{"formula": "excess oxygen atom in a-Ni50Zr50", "case": "in one cell, at the highest saddle of the easiest endless path, with nearby atoms Ni 1.99, Zr 2.08, Zr 2.21, Zr 2.46, Zr 2.50 Å away, without zero-point energy", "xc": "PBEsol on rescaled r2SCAN geometries", "remark": "not checked against measurements; a site's energy may be too low, if the glass itself settled; a most stable site has a host atom moved to another place, and a lower one may have been missed; for H in metallic glasses such barriers are mostly above the measured ones; a learned potential made the glass", "activation energy of diffusion [eV]": 1.63}
{"formula": "excess fluorine atom in a-Ta50Si20N30", "case": "in one cell, at the highest saddle of the easiest endless path, with nearby atoms Ta 2.02, Si 2.27, Ta 2.36, Ta 2.50 Å away, without zero-point energy", "xc": "PBEsol on rescaled r2SCAN geometries", "remark": "not checked against measurements; the glass itself settled at a site, which makes this unsure; for H in metallic glasses such barriers are mostly above the measured ones; a learned potential made the glass", "activation energy of diffusion [eV]": 2.75}
{"formula": "excess hydrogen atom in a-TaC", "case": "single model, transition state limiting the easiest long-range path, neighbours C (1.44 Å), Ta (1.86 Å), Ta (1.88 Å), ZPE not included", "xc": "RPBE on rescaled r2SCAN geometries", "remark": "not checked against measurements; the glass itself settled at a site, which makes this unsure; for H in metallic glasses such barriers are mostly above the measured ones; a learned potential made the glass", "activation energy of diffusion [eV]": 1.70}
{"formula": "excess boron atom in a-Ta2N", "case": "averaged over supercells, no ZPE correction", "xc": "PBEsol on rescaled r2SCAN geometries", "remark": "not checked against measurements; a most stable site has a host atom moved to another place, and a lower one may have been missed; an unconverged hop may be higher; a site's energy may be too low, if the glass itself settled; for H in metallic glasses such barriers are mostly above the measured ones; a learned potential made the glass", "activation energy of diffusion [eV]": 3.11}
{"formula": "an extra C atom in amorphous Ta50C25N25", "case": "in one cell, at the highest saddle of the easiest endless path, with nearby atoms N 1.92, Ta 2.10, Ta 2.16, Ta 2.18, Ta 2.33 Å away, without zero-point energy", "xc": "PBEsol on rescaled r2SCAN geometries", "remark": "not checked against measurements; a most stable site has a host atom moved to another place, and a lower one may have been missed; exchange with the host's own atoms wasn't searched, and may be easier; for H in metallic glasses such barriers are mostly above the measured ones; a learned potential made the glass", "activation energy of diffusion [eV]": 2.92}
{"formula": "excess chlorine atom in a-Ru72B28", "case": "in one cell, highest saddle point of the easiest endless diffusion path, with Ru neighbours at 2.16, 2.16, 2.19 and 2.67 Å, ZPE neglected", "xc": "PBEsol on rescaled r2SCAN geometries", "remark": "not checked against measurements; a most stable site has a host atom moved to another place, and a lower one may have been missed; one hop may have a higher saddle; for H in metallic glasses such barriers are mostly above the measured ones; a learned potential made the glass", "activation energy of diffusion [eV]": 2.88}
{"formula": "excess helium atom in a-Ti42Si8N50", "case": "averaged over supercells, no ZPE correction", "xc": "DFT (r2SCAN)", "remark": "not checked against measurements; a cell of the glass isn't fully settled; the settled glass's own saddles weren't calculated, which makes the barrier unsure; a most stable site has a host atom moved to another place, and a lower one may have been missed; for H in metallic glasses such barriers are mostly above the measured ones; a learned potential made the glass", "activation energy of diffusion [eV]": 2.10}
{"formula": "excess sulfur atom in a-W2N", "case": "in one cell, at the highest saddle of the easiest endless path, with nearby atoms W 2.28, W 2.28, W 2.32, W 2.36, N 2.40, N 2.58, W 2.86 Å away, without zero-point energy", "xc": "PBEsol on rescaled r2SCAN geometries", "remark": "not checked against measurements; a most stable site has a host atom moved to another place, and a lower one may have been missed; an unconverged hop may be higher; for H in metallic glasses such barriers are mostly above the measured ones; a learned potential made the glass", "activation energy of diffusion [eV]": 3.19}
{"formula": "excess sulfur atom in a-Ti37Al27C36", "case": "averaged over supercells, no ZPE correction", "xc": "PBEsol on rescaled r2SCAN geometries", "remark": "not checked against measurements; a site's energy may be too low, if the glass itself settled; a cell of the glass isn't fully settled; the settled glass's own saddles weren't calculated, which makes the barrier unsure; a most stable site has a host atom moved to another place, and a lower one may have been missed; the glass itself settled at a site, which makes this unsure; for H in metallic glasses such barriers are mostly above the measured ones; a learned potential made the glass", "activation energy of diffusion [eV]": 2.14}
{"formula": "excess sulfur atom in a-Ti35Si22N43", "case": "averaged over supercells, no ZPE correction", "xc": "PBEsol on rescaled r2SCAN geometries", "remark": "not checked against measurements; a site's energy may be too low, if the glass itself settled; a most stable site has a host atom moved to another place, and a lower one may have been missed; the glass itself settled at a site, which makes this unsure; the glass itself settled at a saddle, which makes this unsure; for H in metallic glasses such barriers are mostly above the measured ones; a learned potential made the glass", "activation energy of diffusion [eV]": 3.31}
{"formula": "excess nitrogen atom in a-TaC", "case": "averaged over supercells, no ZPE correction", "xc": "PBEsol on rescaled r2SCAN geometries", "remark": "not checked against measurements; the glass itself settled at a site, which makes this unsure; a cell of the glass isn't fully settled; the settled glass's own saddles weren't calculated, which makes the barrier unsure; a most stable site has a host atom moved to another place, and a lower one may have been missed; the chain of hops may not join up in DFT; a site's energy may be too low, if the glass itself settled; an unconverged hop may be higher; for H in metallic glasses such barriers are mostly above the measured ones; a learned potential made the glass", "activation energy of diffusion [eV]": 3.83}
{"formula": "excess helium atom in a-Ti35Si22N43", "case": "averaged over supercells, no ZPE correction", "xc": "RPBE on rescaled r2SCAN geometries", "remark": "not checked against measurements; the glass itself settled at a site, which makes this unsure; a most stable site has a host atom moved to another place, and a lower one may have been missed; a lowest site has an imaginary mode, so a lower one may exist; for H in metallic glasses such barriers are mostly above the measured ones; a learned potential made the glass", "activation energy of diffusion [eV]": 2.25}
{"formula": "excess chlorine atom in a-Ru80P20", "case": "in one cell, at the highest saddle of the easiest endless path, with nearby atoms Ru 2.20, Ru 2.24, Ru 2.24, Ru 2.27, Ru 2.29, Ru 2.74 Å away, without zero-point energy", "xc": "DFT (r2SCAN)", "remark": "not checked against measurements; a most stable site has a host atom moved to another place, and a lower one may have been missed; for H in metallic glasses such barriers are mostly above the measured ones; a learned potential made the glass", "activation energy of diffusion [eV]": 2.68}
{"formula": "an extra Br atom in amorphous Ti37Al27C36", "case": "mean over cells, without zero-point energy", "xc": "DFT (r2SCAN)", "remark": "not checked against measurements; a most stable site has a host atom moved to another place, and a lower one may have been missed; a site's energy may be too low, if the glass itself settled; the chain of hops may not join up in DFT; the glass itself settled at a site, which makes this unsure; for H in metallic glasses such barriers are mostly above the measured ones; a learned potential made the glass", "activation energy of diffusion [eV]": 3.42}
{"formula": "excess carbon atom in a-TiN", "case": "averaged over supercells, no ZPE correction", "xc": "RPBE on rescaled r2SCAN geometries", "remark": "not checked against measurements; a site's energy may be too low, if the glass itself settled; a most stable site has a host atom moved to another place, and a lower one may have been missed; leaves out a cell with no converged saddle; for H in metallic glasses such barriers are mostly above the measured ones; a learned potential made the glass", "activation energy of diffusion [eV]": 3.32}
{"formula": "excess boron atom in a-Ti42Si8N50", "case": "in one cell, at the highest saddle of the easiest endless path, with nearby atoms N 1.50, N 1.52, Ti 2.13, Ti 2.13, Ti 2.27, Ti 2.34, Ti 2.47, Ti 2.65 Å away, without zero-point energy", "xc": "DFT (r2SCAN)", "remark": "not checked against measurements; a most stable site has a host atom moved to another place, and a lower one may have been missed; for H in metallic glasses such barriers are mostly above the measured ones; a learned potential made the glass", "activation energy of diffusion [eV]": 3.23}